Calculated properties

[DFT-r2SCAN] Cs2ClBr (No. 123), neutral Cs vacancy defect, 32-atom cell: average outward displacement of the defect's nearest neighbors = 0.116 Å, max. displacement of host atoms = 0.241 Å
[DFT-PBE] Ir2PtCuAl4 (No. 6), neutral Cu-on-Pt antisite defect, 32-atom cell: average outward displacement of the defect's nearest neighbors = -0.027 Å, max. displacement of host atoms = 0.080 Å
[DFT-PBE] ZrHfCN (No. 160), neutral Zr-on-Hf antisite defect, 28-atom cell: average outward displacement of the defect's nearest neighbors = 0.022 Å, max. displacement of host atoms = 0.028 Å
[DFT-PBEsol] CdHgZnTe3 (No. 156), neutral Cd-on-Zn antisite defect, under -2.4% of biaxial strain in the (0001) plane (on the ordered crystal's own axes), 24-atom cell: average outward displacement of the defect's nearest neighbors = 0.129 Å, max. displacement of host atoms = 0.164 Å
[DFT-r2SCAN] L12 Pd3Au (Pm-3m), neutral Pd vacancy, 32-atom cell: average outward displacement of the defect's nearest neighbors = -0.042 Å, max. displacement of host atoms = 0.062 Å
[PBE+D3(BJ)] ZrSSe (No. 187), neutral Se-on-S antisite defect, 24-atom cell: average outward displacement of the defect's nearest neighbors = 0.085 Å, max. displacement of host atoms = 0.233 Å
[DFT-PBEsol] SnPtTe4 (P2/m), neutral Te vacancy (next to 1 Pt and 2 Sn), 24-atom cell: average outward displacement of the defect's nearest neighbors = 0.031 Å, max. displacement of host atoms = 0.349 Å
[DFT-r2SCAN] CuPt-ordered GaInAs2, neutral In vacancy defect, 28-atom cell: average outward displacement of the defect's nearest neighbors = -0.353 Å, max. displacement of host atoms = 0.434 Å
[PBE+D3(BJ)] Pt3S2Se4 (No. 12), neutral Se vacancy defect (site 1 of 2), 27-atom cell: average outward displacement of the defect's nearest neighbors = -0.026 Å, max. displacement of host atoms = 0.065 Å
[PBE+D3(BJ)] As2Sb2Se3Te3 (No. 8), neutral As-on-Sb antisite defect (site 1 of 2), 30-atom cell: average outward displacement of the defect's nearest neighbors = -0.095 Å, max. displacement of host atoms = 0.119 Å
[DFT-r2SCAN] Si2GeSn (P3m1), neutral Sn vacancy, 36-atom cell: average outward displacement of the defect's nearest neighbors = -0.517 Å, max. displacement of host atoms = 0.683 Å
[DFT-PBEsol] β-Si3N4, neutral Si vacancy defect, 28-atom cell: average outward displacement of the defect's nearest neighbors = 0.108 Å, max. displacement of host atoms = 0.155 Å
[r²SCAN+rVV10] CdSn5S6 (Pm), neutral Cd-on-Sn antisite (site 3 of 5), 24-atom cell: average outward displacement of the defect's nearest neighbors = 0.055 Å, max. displacement of host atoms = 0.287 Å
[DFT-r2SCAN] Nb8As3P5 (Cm), neutral P-on-Nb antisite (site 7 of 8), 32-atom cell: average outward displacement of the defect's nearest neighbors = 0.026 Å, max. displacement of host atoms = 0.121 Å
[DFT-PBE] LaAlGe (I41md), neutral Ge-on-Al antisite, 30-atom cell: average outward displacement of the defect's nearest neighbors = 0.069 Å, max. displacement of host atoms = 0.082 Å
[DFT-PBEsol] HfZrO4 (Pc), neutral Zr vacancy, 24-atom cell: average outward displacement of the defect's nearest neighbors = 0.202 Å, max. displacement of host atoms = 0.659 Å